{"compound": "Si jump along O–Si(IV)–O around site 13 (120° and 151° Si–O–Si angles) in a-SiO₂ containing a VO defect", "method": "r2SCAN (VASP, relaxed, arrangements: 3)", "energy difference for the hop (final minus initial) [eV]": -0.07}